formula & space group & functional & result \\
\hline
Y2Mg2Cu15 & R-3m & r2SCAN meta-GGA & PDOS(E_F) of yttrium 4d orbitals per eV per atom of Y 1.34; PDOS(E_F) of copper 3d orbitals per eV per atom of Cu 0.13 \\
Ti4Rh5Zn & P4/mmm & r2SCAN meta-GGA & PDOS(E_F) of titanium 3d orbitals per eV per atom of Ti 1.08; PDOS(E_F) of rhodium 4d orbitals per eV per atom of Rh 0.60; PDOS(E_F) of zinc 3d orbitals per eV per atom of Zn 0.005 \\
LaBe3P3 & Pnma & r2SCAN meta-GGA & PDOS(E_F) of lanthanum 5d orbitals per eV per atom of La 0.041; PDOS(E_F) of lanthanum 4f orbitals per eV per atom of La 0.005; PDOS(E_F) of phosphorus 3p orbitals per eV per atom of P 0.017 \\
Yb5Re2O12 & C2/m & r2SCAN meta-GGA & PDOS(E_F) of ytterbium 5d orbitals per eV per atom of Yb 0.023; PDOS(E_F) of ytterbium 4f orbitals per eV per atom of Yb 1.79; PDOS(E_F) of rhenium 5d orbitals per eV per atom of Re 0.34; PDOS(E_F) of oxygen 2p orbitals per eV per atom of O 0.060 \\
Ca2Cu3AuSn4 & P-4m2 & r2SCAN meta-GGA & PDOS(E_F) of calcium 3d orbitals per eV per atom of Ca 0.28; PDOS(E_F) of copper 3d orbitals per eV per atom of Cu 0.10; PDOS(E_F) of gold 5d orbitals per eV per atom of Au 0.12; PDOS(E_F) of tin 5s orbitals per eV per atom of Sn 0.066; PDOS(E_F) of tin 5p orbitals per eV per atom of Sn 0.46 \\
Sc8AsSe3S4 & R-3m & r2SCAN meta-GGA & PDOS(E_F) of scandium 3d orbitals per eV per atom of Sc 0.87; PDOS(E_F) of arsenic 4s orbitals per eV per atom of As 0.004; PDOS(E_F) of arsenic 4p orbitals per eV per atom of As 0.087; PDOS(E_F) of selenium 4p orbitals per eV per atom of Se 0.080; PDOS(E_F) of sulfur 3p orbitals per eV per atom of S 0.043 \\
NiRhZnGa & Pmmm & r2SCAN meta-GGA & PDOS(E_F) of nickel 3d orbitals per eV per atom of Ni 0.24; PDOS(E_F) of rhodium 4d orbitals per eV per atom of Rh 0.33; PDOS(E_F) of zinc 3d orbitals per eV per atom of Zn 0.008; PDOS(E_F) of gallium 4s orbitals per eV per atom of Ga 0.049; PDOS(E_F) of gallium 4p orbitals per eV per atom of Ga 0.18 \\
La3Ag4Sn2Ge2 & Immm & r2SCAN meta-GGA & PDOS(E_F) of germanium 4p orbitals per eV per atom of Ge 0.12 \\
VFe6Ge & P4/mmm & r2SCAN meta-GGA & PDOS(E_F) of vanadium 3d orbitals per eV per atom of V 0.42; PDOS(E_F) of iron 3d orbitals per eV per atom of Fe 0.82; PDOS(E_F) of germanium 4s orbitals per eV per atom of Ge 0.038; PDOS(E_F) of germanium 4p orbitals per eV per atom of Ge 0.20 \\
Lu5Zr3Ni16As12 & P-62m & r2SCAN meta-GGA & PDOS(E_F) of lutetium 5d orbitals per eV per atom of Lu 0.32; PDOS(E_F) of lutetium 4f orbitals per eV per atom of Lu 0.002; PDOS(E_F) of zirconium 4d orbitals per eV per atom of Zr 0.68; PDOS(E_F) of nickel 3d orbitals per eV per atom of Ni 0.63; PDOS(E_F) of arsenic 4s orbitals per eV per atom of As 0.014; PDOS(E_F) of arsenic 4p orbitals per eV per atom of As 0.26 \\
BaMgIrZn2 & P4/mmm & r2SCAN meta-GGA & PDOS(E_F) of barium 5d orbitals per eV per atom of Ba 0.99; PDOS(E_F) of iridium 5d orbitals per eV per atom of Ir 0.25; PDOS(E_F) of zinc 3d orbitals per eV per atom of Zn 0.012 \\
LaIr2SnAs & P4/nmm & r2SCAN meta-GGA & PDOS(E_F) of arsenic 4p orbitals per eV per atom of As 0.20 \\
YHfFe10 & Pmmm & r2SCAN meta-GGA & PDOS(E_F) of yttrium 4d orbitals per eV per atom of Y 0.36; PDOS(E_F) of hafnium 5d orbitals per eV per atom of Hf 0.33; PDOS(E_F) of iron 3d orbitals per eV per atom of Fe 0.43 \\
Ti4CrCo10Ge5 & R-3m & r2SCAN meta-GGA & PDOS(E_F) of titanium 3d orbitals per eV per atom of Ti 0.38; PDOS(E_F) of chromium 3d orbitals per eV per atom of Cr 0.87; PDOS(E_F) of cobalt 3d orbitals per eV per atom of Co 0.17; PDOS(E_F) of germanium 4s orbitals per eV per atom of Ge 0.012; PDOS(E_F) of germanium 4p orbitals per eV per atom of Ge 0.11 \\
Sc2NiOs3 & R-3m & r2SCAN meta-GGA & PDOS(E_F) of scandium 3d orbitals per eV per atom of Sc 0.37; PDOS(E_F) of nickel 3d orbitals per eV per atom of Ni 0.29; PDOS(E_F) of osmium 5d orbitals per eV per atom of Os 0.53 \\
NbCoNi2 & P4/mmm & r2SCAN meta-GGA & PDOS(E_F) of niobium 4d orbitals per eV per atom of Nb 0.25; PDOS(E_F) of cobalt 3d orbitals per eV per atom of Co 0.10; PDOS(E_F) of nickel 3d orbitals per eV per atom of Ni 0.084 \\
D03 Fe3Ni & - & r2SCAN meta-GGA & PDOS(E_F) of iron 3d orbitals per eV per atom of Fe 0.51; PDOS(E_F) of nickel 3d orbitals per eV per atom of Ni 0.78 \\
TiTaNb3 & C2/m & r2SCAN meta-GGA & PDOS(E_F) of titanium 3d orbitals per eV per atom of Ti 1.57; PDOS(E_F) of tantalum 5d orbitals per eV per atom of Ta 1.09; PDOS(E_F) of niobium 4d orbitals per eV per atom of Nb 1.12 \\
La8ZnBi5 & I-4 & r2SCAN+rVV10 & PDOS(E_F) of lanthanum 5d orbitals per eV per atom of La 1.36; PDOS(E_F) of lanthanum 4f orbitals per eV per atom of La 0.12; PDOS(E_F) of zinc 3d orbitals per eV per atom of Zn 0.026; PDOS(E_F) of bismuth 6s orbitals per eV per atom of Bi 0.012; PDOS(E_F) of bismuth 6p orbitals per eV per atom of Bi 0.13 \\
Y2CoGa8 & P4/mmm & r2SCAN meta-GGA & PDOS(E_F) of yttrium 4d orbitals per eV per atom of Y 0.36; PDOS(E_F) of cobalt 3d orbitals per eV per atom of Co 0.65; PDOS(E_F) of gallium 4s orbitals per eV per atom of Ga 0.066; PDOS(E_F) of gallium 4p orbitals per eV per atom of Ga 0.20 \\
Pd3Au2Sb2 & C2/m & r2SCAN meta-GGA & PDOS(E_F) of palladium 4d orbitals per eV per atom of Pd 0.17; PDOS(E_F) of gold 5d orbitals per eV per atom of Au 0.056; PDOS(E_F) of antimony 5s orbitals per eV per atom of Sb 0.056; PDOS(E_F) of antimony 5p orbitals per eV per atom of Sb 0.27 \\
HfZr2IrAg2Al3 & Amm2 & r2SCAN meta-GGA & PDOS(E_F) of hafnium 5d orbitals per eV per atom of Hf 1.17; PDOS(E_F) of zirconium 4d orbitals per eV per atom of Zr 1.13; PDOS(E_F) of iridium 5d orbitals per eV per atom of Ir 0.40; PDOS(E_F) of silver 4d orbitals per eV per atom of Ag 0.12; PDOS(E_F) of aluminum 3p orbitals per eV per atom of Al 0.41 \\
La3Ag2Sn4 & C2/m & r2SCAN meta-GGA & PDOS(E_F) of lanthanum 5d orbitals per eV per atom of La 0.59; PDOS(E_F) of lanthanum 4f orbitals per eV per atom of La 0.066; PDOS(E_F) of silver 4d orbitals per eV per atom of Ag 0.042; PDOS(E_F) of tin 5s orbitals per eV per atom of Sn 0.020; PDOS(E_F) of tin 5p orbitals per eV per atom of Sn 0.22 \\
Y3Si2 & P4/mbm & r2SCAN meta-GGA & PDOS(E_F) of yttrium 4d orbitals per eV per atom of Y 0.65; PDOS(E_F) of silicon 3p orbitals per eV per atom of Si 0.16 \\